## OH-terminated α-cristobalite SiO2(101) with 4.9 single Si-OH groups per nm², band of the skeletal bend at C bonded to three C and Hf (3 modes per cell) at the reacting site after the step O-H* + Hf(MeCp)2Me(OMe) → O-Hf(MeCp)2(OMe)* + CH4, in-plane cell area of 1.6 nm²
PBEsol results
remark: such values missed their lab check in r2SCAN+rVV10; another conformer than in r2SCAN+rVV10; the product may have lower forms
harmonic wavenumber (intensity-weighted mean): 615 cm-1